DFT results

crystal & system & method & remark & result \\
\hline
a-GaZnO (Ga:Zn = 2:1) & O atom (neighbours Ga at 1.81 Å (which has 4 O), Ga at 1.83 Å (4 O), Zn at 2.04 Å (5 O)), melt-quench model no. 7, without defects, 1 eV smearing, energy calibration from the experimental ZnO peak position & r²SCAN with a full core hole & such values missed their lab check; a learned potential made the glass & O K-edge absorption onset at a cross section of 0.25 Mb 532.43 eV; spectral centroid E$_{c}$ of the oxygen K-edge absorption in the range 528 to 548 eV 538.56 eV; photon energy of the 1st of 3 absorption maxima at the oxygen K edge 534.6 eV; E$_{peak}$ (O K-edge XAS, 2nd of 3 peaks) 536.4 eV; photon energy at the 3rd of 3 O K-edge absorption maxima 544.6 eV \\
amorphous In-Ga-Zn-O (In:Ga:Zn = 3:2:1) & O atom (neighbours Ga at 1.90 Å (which has 5 O), Zn at 1.97 Å (4 O), In at 2.19 Å (6 O), In at 2.23 Å (6 O)), melt-quench model no. 8, without defects, 1 eV smearing, energy calibration from the experimental ZnO peak position & LAK with a full core hole on r²SCAN geometries & such values missed their lab check; a learned potential made the glass & O K-edge absorption onset at a cross section of 0.25 Mb 532.53 eV; spectral centroid E$_{c}$ of the oxygen K-edge absorption in the range 528 to 548 eV 538.58 eV; photon energy of the 1st of 3 absorption maxima at the oxygen K edge 534.8 eV; E$_{peak}$ (O K-edge XAS, 2nd of 3 peaks) 537.1 eV; photon energy at the 3rd of 3 O K-edge absorption maxima 539.9 eV \\
amorphous In-Ga-Zn-O (In:Ga:Zn = 3:1:2) & O atom (neighbours Zn at 1.95 Å (which has 4 O), In at 2.05 Å (5 O), In at 2.06 Å (6 O)), melt-quench model no. 7, without defects, 1 eV smearing, energy calibration from the experimental ZnO peak position & r²SCAN with a full core hole & such values missed their lab check; a learned potential made the glass & O K-edge absorption onset at a cross section of 0.25 Mb 531.55 eV; spectral centroid E$_{c}$ of the oxygen K-edge absorption in the range 528 to 548 eV 538.36 eV; photon energy of the 1st of 2 absorption maxima at the oxygen K edge 533.8 eV; E$_{peak}$ (O K-edge XAS, 2nd of 2 peaks) 536.4 eV \\
amorphous Ga2O3 & O atom (neighbours Ga at 1.84 Å (which has 4 O), Ga at 1.85 Å (4 O), Ga at 2.11 Å (6 O); 3.77 Å from the defect) at an O vacancy (charge +2; the missing O was bonded to 3 Ga; nearest metals Ga at 1.6 Å, Ga at 2.5 Å, Ga at 2.7 Å, Ga at 3.2 Å and Ga at 3.3 Å), 1 eV broadening, energy scale calibrated to ZnO's measured peak & r²SCAN with a full core hole & such values missed their lab check; a learned potential made the glass & O K-edge absorption onset at a cross section of 0.25 Mb 532.18 eV; spectral centroid E$_{c}$ of the oxygen K-edge absorption in the range 528 to 548 eV 538.64 eV; photon energy of the 1st of 4 absorption maxima at the oxygen K edge 534.4 eV; E$_{peak}$ (O K-edge XAS, 2nd of 4 peaks) 536.9 eV; photon energy at the 3rd of 4 O K-edge absorption maxima 539.3 eV; 4th peak energy in O K-XANES (of 4 peaks) 542.9 eV \\
amorphous In-Zn oxide (In:Zn = 1:5) & O atom (neighbours Zn at 1.96 Å (which has 4 O), Zn at 2.01 Å (4 O), Zn at 2.04 Å (4 O), In at 2.17 Å (3 O); 2.91 Å from the defect) at an O vacancy (charge 0; the missing O was bonded to 2 In and 2 Zn; nearest metals In at 1.7 Å, Zn at 1.9 Å, Zn at 2.1 Å, In at 2.9 Å and Zn at 3.2 Å), 1 eV broadening, energy scale calibrated to ZnO's measured peak & LAK with a full core hole on r²SCAN geometries & such values missed their lab check; a learned potential made the glass; it may ionize in a larger cell & O K-edge absorption onset at a cross section of 0.25 Mb 531.45 eV; spectral centroid E$_{c}$ of the oxygen K-edge absorption in the range 528 to 548 eV 538.47 eV; photon energy of the 1st of 3 absorption maxima at the oxygen K edge 534.6 eV; E$_{peak}$ (O K-edge XAS, 2nd of 3 peaks) 537.1 eV; photon energy at the 3rd of 3 O K-edge absorption maxima 546.7 eV \\
amorphous InGaZnO$_{4}$ cooled from the melt at 3 K/ps & O atom (neighbours Ga at 1.84 Å (which has 4 O), Zn at 2.02 Å (4 O), In at 2.18 Å (5 O), Zn at 2.20 Å (5 O)), melt-quench model no. 5, without defects, 1 eV smearing, energy calibration from the experimental ZnO peak position & r²SCAN with a full core hole & such values missed their lab check; a learned potential made the glass & O K-edge absorption onset at a cross section of 0.25 Mb 531.97 eV; spectral centroid E$_{c}$ of the oxygen K-edge absorption in the range 528 to 548 eV 538.41 eV; photon energy of the 1st of 2 absorption maxima at the oxygen K edge 535.7 eV; E$_{peak}$ (O K-edge XAS, 2nd of 2 peaks) 540.2 eV \\
a-GaZnO (Ga:Zn = 1:1) & O atom (neighbours Ga at 1.81 Å (which has 4 O), Zn at 1.85 Å (4 O), Zn at 1.91 Å (4 O)), melt-quench model no. 8, without defects, 1 eV smearing, energy calibration from the experimental ZnO peak position & r²SCAN with a full core hole & such values missed their lab check; a learned potential made the glass & O K-edge absorption onset at a cross section of 0.25 Mb 532.33 eV; spectral centroid E$_{c}$ of the oxygen K-edge absorption in the range 528 to 548 eV 538.95 eV; photon energy of the 1st of 3 absorption maxima at the oxygen K edge 535.9 eV; E$_{peak}$ (O K-edge XAS, 2nd of 3 peaks) 540.5 eV; photon energy at the 3rd of 3 O K-edge absorption maxima 543.5 eV \\
amorphous In-Zn oxide (In:Zn = 1:1) & hydroxyl's O at interstitial H (charge +1) & r²SCAN with half a core hole & such values missed their lab check; a learned potential made the glass; some sites aren't minima in HSE06; some sites include a lasting rearrangement of the glass & O K-edge onset (σ = 0.25 Mb, 1 eV broadening, calibrated to expt. ZnO peak, avg. of 28 sites) 533.15 eV; lowest O K-edge XAS onset energy among 28 sites (at a cross section of 0.25 Mb, broadened by 1 eV, aligned to the experimental ZnO peak) 532.12 eV; highest O K-edge XAS onset energy among 28 sites (at a cross section of 0.25 Mb, broadened by 1 eV, aligned to the experimental ZnO peak) 533.95 eV; spread (1 s.d.) of the X-ray absorption onset at the oxygen K edge among 28 sites 0.52 eV; O K-edge absorption onset averaged over the 9 sites bonded to 2 In and 1 Zn (0.25 Mb threshold, 1 eV broadening, calibrated to the measured ZnO peak) 533.02 eV; arithmetic mean of the oxygen K-edge onsets of the 8 sites whose bonding environment is 3 In (defined at 0.25 Mb, 1 eV spectral broadening, energy axis calibrated with the measured ZnO peak) 532.78 eV \\
amorphous In-Ga-Zn-O (In:Ga:Zn = 1:1:2) & O atom (neighbours Ga at 1.86 Å (which has 4 O), Zn at 2.00 Å (4 O), Zn at 2.04 Å (5 O), Zn at 2.09 Å (5 O)), melt-quench model no. 6, without defects, 1 eV smearing, energy calibration from the experimental ZnO peak position & r²SCAN with a full core hole & such values missed their lab check; a learned potential made the glass & O K-edge absorption onset at a cross section of 0.25 Mb 532.64 eV; spectral centroid E$_{c}$ of the oxygen K-edge absorption in the range 528 to 548 eV 538.70 eV; photon energy of the 1st of 2 absorption maxima at the oxygen K edge 535.3 eV; E$_{peak}$ (O K-edge XAS, 2nd of 2 peaks) 536.8 eV \\
a-InZnO (In:Zn = 5:1) & O atom (of a hydroxyl; neighbours In at 2.24 Å (which has 6 O), In at 2.27 Å (6 O), In at 2.33 Å (6 O); H at 1.007 Å; 1.01 Å from the defect) at interstitial H (charge +1; as a hydroxyl; nearest metals Zn at 2.2 Å, In at 2.5 Å, In at 2.5 Å, Zn at 2.7 Å and In at 2.8 Å), broadened by 1 eV, energy scale aligned to the experimental peak of ZnO & r²SCAN with half a core hole & such values missed their lab check; a learned potential made the glass & O K-edge absorption onset at a cross section of 0.25 Mb 533.10 eV; spectral centroid E$_{c}$ of the oxygen K-edge absorption in the range 528 to 548 eV 539.56 eV; photon energy of the 1st of 3 absorption maxima at the oxygen K edge 535.1 eV; E$_{peak}$ (O K-edge XAS, 2nd of 3 peaks) 537.6 eV; photon energy at the 3rd of 3 O K-edge absorption maxima 540.3 eV \\
amorphous In-Ga-Zn-O (In:Ga:Zn = 2:1:2) & O atom (neighbours Zn at 2.00 Å (which has 4 O), Zn at 2.08 Å (6 O), In at 2.11 Å (5 O), In at 2.16 Å (5 O); 2.46 Å from the defect) at an O vacancy (charge +2; the missing O was bonded to 2 In and 1 Zn; nearest metals In at 2.3 Å, Zn at 2.6 Å, Zn at 2.8 Å, In at 2.9 Å and Zn at 3.2 Å), broadened by 1 eV, energy scale aligned to the experimental peak of ZnO & LAK with a full core hole on r²SCAN geometries & such values missed their lab check; a learned potential made the glass & O K-edge absorption onset at a cross section of 0.25 Mb 531.43 eV; spectral centroid E$_{c}$ of the oxygen K-edge absorption in the range 528 to 548 eV 538.33 eV; photon energy of the 1st of 2 absorption maxima at the oxygen K edge 535.0 eV; E$_{peak}$ (O K-edge XAS, 2nd of 2 peaks) 539.7 eV \\
amorphous In-Ga-Zn-O (In:Ga:Zn = 10:1:1) & O atom (neighbours In at 2.11 Å (which has 5 O), In at 2.20 Å (6 O), In at 2.24 Å (6 O), In at 2.27 Å (6 O)), melt-quench model no. 5, without defects, 1 eV smearing, energy calibration from the experimental ZnO peak position & r²SCAN with a full core hole & such values missed their lab check; a learned potential made the glass & O K-edge absorption onset at a cross section of 0.25 Mb 531.73 eV; spectral centroid E$_{c}$ of the oxygen K-edge absorption in the range 528 to 548 eV 538.25 eV; photon energy of the 1st of 3 absorption maxima at the oxygen K edge 533.3 eV; E$_{peak}$ (O K-edge XAS, 2nd of 3 peaks) 535.2 eV; photon energy at the 3rd of 3 O K-edge absorption maxima 537.0 eV \\
a-InZnO (In:Zn = 2:1) & O atom (neighbours In at 2.21 Å (which has 5 O), In at 2.29 Å (5 O), In at 2.31 Å (5 O), In at 2.39 Å (5 O); 1.84 Å from the defect) at an O vacancy (charge +2; the missing O was bonded to 4 In and 1 Zn; nearest metals In at 2.3 Å, In at 2.3 Å, Zn at 2.4 Å, In at 2.4 Å and In at 2.5 Å), broadened by 1 eV, energy scale aligned to the experimental peak of ZnO & r²SCAN with a full core hole & such values missed their lab check; a learned potential made the glass & O K-edge absorption onset at a cross section of 0.25 Mb 531.09 eV; spectral centroid E$_{c}$ of the oxygen K-edge absorption in the range 528 to 548 eV 537.82 eV; photon energy of the 1st of 3 absorption maxima at the oxygen K edge 532.3 eV; E$_{peak}$ (O K-edge XAS, 2nd of 3 peaks) 537.6 eV; photon energy at the 3rd of 3 O K-edge absorption maxima 543.0 eV \\
amorphous In-Ga-Zn-O (In:Ga:Zn = 2:1:3) & O atom (neighbours Ga at 1.89 Å (which has 5 O), Zn at 2.02 Å (4 O), Zn at 2.06 Å (4 O), In at 2.20 Å (6 O)), melt-quench model no. 1, without defects, 1 eV smearing, energy calibration from the experimental ZnO peak position & r²SCAN with half a core hole & such values missed their lab check; a learned potential made the glass & O K-edge absorption onset at a cross section of 0.25 Mb 532.03 eV; spectral centroid E$_{c}$ of the oxygen K-edge absorption in the range 528 to 548 eV 539.04 eV; photon energy of the 1st of 2 absorption maxima at the oxygen K edge 535.1 eV; E$_{peak}$ (O K-edge XAS, 2nd of 2 peaks) 539.7 eV \\
a-InGaO (In:Ga = 1:5) & O atom (neighbours Ga at 1.91 Å (which has 5 O), Ga at 2.02 Å (5 O), In at 2.05 Å (6 O), In at 2.23 Å (6 O)), melt-quench model no. 3, without defects, 1 eV smearing, energy calibration from the experimental ZnO peak position & r²SCAN with a full core hole & such values missed their lab check; a learned potential made the glass & O K-edge absorption onset at a cross section of 0.25 Mb 532.55 eV; spectral centroid E$_{c}$ of the oxygen K-edge absorption in the range 528 to 548 eV 538.85 eV; photon energy of the 1st of 3 absorption maxima at the oxygen K edge 534.4 eV; E$_{peak}$ (O K-edge XAS, 2nd of 3 peaks) 537.8 eV; photon energy at the 3rd of 3 O K-edge absorption maxima 539.9 eV \\
amorphous In-Ga oxide (In:Ga = 3:1) & O atom (neighbours Ga at 1.93 Å (which has 4 O), In at 2.13 Å (5 O), In at 2.27 Å (6 O), In at 2.29 Å (6 O)), defect-free, quenched sample 5, 1 eV broadening, energy scale calibrated to ZnO's measured peak & LAK with a full core hole on r²SCAN geometries & such values missed their lab check; a learned potential made the glass & O K-edge absorption onset at a cross section of 0.25 Mb 532.05 eV; spectral centroid E$_{c}$ of the oxygen K-edge absorption in the range 528 to 548 eV 538.23 eV; photon energy of the 1st of 2 absorption maxima at the oxygen K edge 533.9 eV; E$_{peak}$ (O K-edge XAS, 2nd of 2 peaks) 538.2 eV \\
amorphous In-Ga-Zn-O (In:Ga:Zn = 3:1:1) & O atom (neighbours Ga at 1.87 Å (which has 4 O), In at 2.09 Å (5 O), In at 2.16 Å (5 O)), melt-quench model no. 6, without defects, 1 eV smearing, energy calibration from the experimental ZnO peak position & r²SCAN with a full core hole & such values missed their lab check; a learned potential made the glass & O K-edge absorption onset at a cross section of 0.25 Mb 531.90 eV; spectral centroid E$_{c}$ of the oxygen K-edge absorption in the range 528 to 548 eV 538.58 eV; photon energy of the 1st of 4 absorption maxima at the oxygen K edge 533.7 eV; E$_{peak}$ (O K-edge XAS, 2nd of 4 peaks) 536.1 eV; photon energy at the 3rd of 4 O K-edge absorption maxima 542.1 eV; 4th peak energy in O K-XANES (of 4 peaks) 545.4 eV \\
a-GaZnO (Ga:Zn = 1:5) & O atom (neighbours Zn at 1.93 Å (which has 4 O), Zn at 1.96 Å (4 O), Zn at 2.06 Å (5 O), Zn at 2.07 Å (5 O)), melt-quench model no. 2, without defects, 1 eV smearing, energy calibration from the experimental ZnO peak position & LAK with a full core hole on r²SCAN geometries & such values missed their lab check; a learned potential made the glass & O K-edge absorption onset at a cross section of 0.25 Mb 531.55 eV; spectral centroid E$_{c}$ of the oxygen K-edge absorption in the range 528 to 548 eV 538.72 eV; photon energy of the 1st of 4 absorption maxima at the oxygen K edge 533.5 eV; E$_{peak}$ (O K-edge XAS, 2nd of 4 peaks) 537.0 eV; photon energy at the 3rd of 4 O K-edge absorption maxima 540.5 eV; 4th peak energy in O K-XANES (of 4 peaks) 543.0 eV \\
amorphous In-Zn oxide (In:Zn = 1:2) & O atom (neighbours Zn at 2.02 Å (which has 4 O), Zn at 2.04 Å (4 O), In at 2.09 Å (5 O), In at 2.16 Å (6 O)), defect-free, quenched sample 1, 1 eV broadening, energy scale calibrated to ZnO's measured peak & r²SCAN with a full core hole & such values missed their lab check; a learned potential made the glass & O K-edge absorption onset at a cross section of 0.25 Mb 532.15 eV; spectral centroid E$_{c}$ of the oxygen K-edge absorption in the range 528 to 548 eV 538.48 eV; photon energy of the 1st of 3 absorption maxima at the oxygen K edge 534.0 eV; E$_{peak}$ (O K-edge XAS, 2nd of 3 peaks) 537.2 eV; photon energy at the 3rd of 3 O K-edge absorption maxima 545.8 eV \\
amorphous In-Ga-Zn-O (In:Ga:Zn = 2:3:1) & O atom (neighbours Ga at 1.79 Å (which has 4 O), In at 2.08 Å (5 O), In at 2.11 Å (6 O)), melt-quench model no. 8, without defects, 1 eV smearing, energy calibration from the experimental ZnO peak position & r²SCAN with a full core hole & such values missed their lab check; a learned potential made the glass & O K-edge absorption onset at a cross section of 0.25 Mb 532.04 eV; spectral centroid E$_{c}$ of the oxygen K-edge absorption in the range 528 to 548 eV 538.47 eV; photon energy of the 1st of 3 absorption maxima at the oxygen K edge 534.2 eV; E$_{peak}$ (O K-edge XAS, 2nd of 3 peaks) 537.6 eV; photon energy at the 3rd of 3 O K-edge absorption maxima 541.7 eV \\
amorphous In-Ga oxide (In:Ga = 2:1) & O atom (neighbours Ga at 1.86 Å (which has 4 O), Ga at 1.88 Å (4 O), In at 2.08 Å (5 O); 1.87 Å from the defect) at an O vacancy (charge +2; the missing O was bonded to 3 In and 1 Ga; nearest metals Ga at 2.1 Å, In at 2.4 Å, In at 2.6 Å, Ga at 3.2 Å and In at 3.3 Å), 1 eV broadening, energy scale calibrated to ZnO's measured peak & LAK with a full core hole on r²SCAN geometries & such values missed their lab check; a learned potential made the glass & O K-edge absorption onset at a cross section of 0.25 Mb 532.38 eV; spectral centroid E$_{c}$ of the oxygen K-edge absorption in the range 528 to 548 eV 538.74 eV; photon energy of the 1st of 2 absorption maxima at the oxygen K edge 534.7 eV; E$_{peak}$ (O K-edge XAS, 2nd of 2 peaks) 546.2 eV \\
amorphous In-Ga-Zn-O (In:Ga:Zn = 1:4:1) & O atom (neighbours Ga at 1.84 Å (which has 5 O), Ga at 2.09 Å (6 O), In at 2.20 Å (5 O), Ga at 2.25 Å (4 O); 2.43 Å from the defect) at an O vacancy (charge 0; the missing O was bonded to 3 Ga; nearest metals Ga at 1.5 Å, Ga at 1.7 Å, Ga at 2.3 Å, Ga at 3.1 Å and Zn at 3.1 Å), broadened by 1 eV, energy scale aligned to the experimental peak of ZnO & r²SCAN with a full core hole & such values missed their lab check; a learned potential made the glass & O K-edge absorption onset at a cross section of 0.25 Mb 531.82 eV; spectral centroid E$_{c}$ of the oxygen K-edge absorption in the range 528 to 548 eV 538.73 eV; photon energy of the 1st of 4 absorption maxima at the oxygen K edge 533.4 eV; E$_{peak}$ (O K-edge XAS, 2nd of 4 peaks) 535.4 eV; photon energy at the 3rd of 4 O K-edge absorption maxima 539.6 eV; 4th peak energy in O K-XANES (of 4 peaks) 545.3 eV \\
amorphous In-Ga-Zn-O (In:Ga:Zn = 1:3:6) & O atom (neighbours Ga at 1.88 Å (which has 4 O), Zn at 2.06 Å (4 O), Zn at 2.09 Å (4 O), In at 2.17 Å (5 O); 2.38 Å from the defect) at an O vacancy (charge +2; the missing O was bonded to 1 Ga and 3 Zn; nearest metals Zn at 2.2 Å, Ga at 2.3 Å, Zn at 2.5 Å, Zn at 2.6 Å and Ga at 3.1 Å), broadened by 1 eV, energy scale aligned to the experimental peak of ZnO & LAK with a full core hole on r²SCAN geometries & such values missed their lab check; a learned potential made the glass; includes a lasting rearrangement of the glass & O K-edge absorption onset at a cross section of 0.25 Mb 532.25 eV; spectral centroid E$_{c}$ of the oxygen K-edge absorption in the range 528 to 548 eV 538.53 eV; photon energy of the 1st of 4 absorption maxima at the oxygen K edge 533.7 eV; E$_{peak}$ (O K-edge XAS, 2nd of 4 peaks) 537.4 eV; photon energy at the 3rd of 4 O K-edge absorption maxima 541.4 eV; 4th peak energy in O K-XANES (of 4 peaks) 546.0 eV \\
amorphous In-Ga-Zn-O (In:Ga:Zn = 5:1:6) & O atom (of a hydroxyl; neighbours Zn at 2.05 Å (which has 4 O), In at 2.18 Å (6 O), In at 2.22 Å (5 O); H at 1.020 Å; 1.02 Å from the defect) at interstitial H (charge +1; as a hydroxyl; nearest metals Zn at 2.2 Å, In at 2.5 Å, Zn at 2.5 Å, In at 2.5 Å and In at 2.6 Å), broadened by 1 eV, energy scale aligned to the experimental peak of ZnO & r²SCAN with a full core hole & such values missed their lab check; a learned potential made the glass & O K-edge absorption onset at a cross section of 0.25 Mb 533.09 eV; spectral centroid E$_{c}$ of the oxygen K-edge absorption in the range 528 to 548 eV 539.66 eV; photon energy of the 1st of 2 absorption maxima at the oxygen K edge 534.4 eV; E$_{peak}$ (O K-edge XAS, 2nd of 2 peaks) 539.5 eV \\
a-GaZnO (Ga:Zn = 1:2) & O atom (of a hydroxyl; neighbours Ga at 1.97 Å (which has 4 O), Zn at 1.98 Å (4 O); H at 0.979 Å; 0.98 Å from the defect) at interstitial H (charge +1; as a hydroxyl; nearest metals Zn at 2.3 Å, Ga at 2.4 Å, Ga at 2.8 Å, Zn at 3.0 Å and Zn at 3.1 Å), broadened by 1 eV, energy scale aligned to the experimental peak of ZnO & r²SCAN with a full core hole & such values missed their lab check; a learned potential made the glass; includes a lasting rearrangement of the glass & O K-edge absorption onset at a cross section of 0.25 Mb 534.09 eV; spectral centroid E$_{c}$ of the oxygen K-edge absorption in the range 528 to 548 eV 539.17 eV; O K-edge NEXAFS peak energy (sole peak) 536.8 eV \\
am-In$_{2}$O$_{3}$ & O atom (of a hydroxyl; neighbours In at 2.14 Å (which has 5 O), In at 2.27 Å (6 O), In at 2.42 Å (6 O); H at 1.015 Å; 1.02 Å from the defect) at interstitial H (charge +1; as a hydroxyl; nearest metals In at 2.5 Å, In at 2.6 Å, In at 2.7 Å, In at 2.8 Å and In at 2.9 Å), broadened by 1 eV, energy scale aligned to the experimental peak of ZnO & r²SCAN with a full core hole & such values missed their lab check; a learned potential made the glass & O K-edge absorption onset at a cross section of 0.25 Mb 533.17 eV; spectral centroid E$_{c}$ of the oxygen K-edge absorption in the range 528 to 548 eV 539.08 eV; photon energy of the 1st of 2 absorption maxima at the oxygen K edge 534.9 eV; E$_{peak}$ (O K-edge XAS, 2nd of 2 peaks) 538.6 eV \\
amorphous In-Ga-Zn-O (In:Ga:Zn = 1:2:1) & O atom (neighbours Ga at 1.80 Å (which has 4 O), In at 2.09 Å (5 O), In at 2.25 Å (6 O)), melt-quench model no. 7, without defects, 1 eV smearing, energy calibration from the experimental ZnO peak position & r²SCAN with half a core hole & such values missed their lab check; a learned potential made the glass & O K-edge absorption onset at a cross section of 0.25 Mb 531.90 eV; spectral centroid E$_{c}$ of the oxygen K-edge absorption in the range 528 to 548 eV 538.45 eV; photon energy of the 1st of 3 absorption maxima at the oxygen K edge 533.6 eV; E$_{peak}$ (O K-edge XAS, 2nd of 3 peaks) 536.9 eV; photon energy at the 3rd of 3 O K-edge absorption maxima 543.4 eV \\
a-GaZnO (Ga:Zn = 5:1) & O atom (neighbours Ga at 1.84 Å (which has 5 O), Ga at 1.85 Å (4 O), Ga at 1.94 Å (5 O), Ga at 2.30 Å (5 O)), melt-quench model no. 2, without defects, 1 eV smearing, energy calibration from the experimental ZnO peak position & r²SCAN with half a core hole & such values missed their lab check; a learned potential made the glass & O K-edge absorption onset at a cross section of 0.25 Mb 533.19 eV; spectral centroid E$_{c}$ of the oxygen K-edge absorption in the range 528 to 548 eV 540.17 eV; photon energy of the 1st of 4 absorption maxima at the oxygen K edge 535.1 eV; E$_{peak}$ (O K-edge XAS, 2nd of 4 peaks) 539.7 eV; photon energy at the 3rd of 4 O K-edge absorption maxima 543.3 eV; 4th peak energy in O K-XANES (of 4 peaks) 546.8 eV \\
a-InGaO (In:Ga = 1:2) & O atom (of a hydroxyl; neighbours Ga at 1.92 Å (which has 5 O), Ga at 2.04 Å (5 O); H at 0.973 Å; 0.97 Å from the defect) at interstitial H (charge +1; as a hydroxyl; nearest metals Ga at 2.4 Å, Ga at 2.4 Å, Ga at 2.7 Å, Ga at 2.8 Å and Ga at 3.0 Å), broadened by 1 eV, energy scale aligned to the experimental peak of ZnO & r²SCAN with a full core hole & such values missed their lab check; a learned potential made the glass; includes a lasting rearrangement of the glass & O K-edge absorption onset at a cross section of 0.25 Mb 534.00 eV; spectral centroid E$_{c}$ of the oxygen K-edge absorption in the range 528 to 548 eV 539.61 eV; photon energy of the 1st of 2 absorption maxima at the oxygen K edge 536.7 eV; E$_{peak}$ (O K-edge XAS, 2nd of 2 peaks) 540.5 eV \\
amorphous In-Ga-Zn oxide (In:Ga:Zn = 1:3:2) & O atom (neighbours Ga at 1.93 Å (which has 4 O), Zn at 2.01 Å (4 O), In at 2.18 Å (6 O), In at 2.20 Å (6 O)), defect-free, quenched sample 8, 1 eV broadening, energy scale calibrated to ZnO's measured peak & r²SCAN with a full core hole & such values missed their lab check; a learned potential made the glass & O K-edge absorption onset at a cross section of 0.25 Mb 532.32 eV; spectral centroid E$_{c}$ of the oxygen K-edge absorption in the range 528 to 548 eV 538.48 eV; photon energy of the 1st of 3 absorption maxima at the oxygen K edge 534.1 eV; E$_{peak}$ (O K-edge XAS, 2nd of 3 peaks) 536.2 eV; photon energy at the 3rd of 3 O K-edge absorption maxima 538.5 eV \\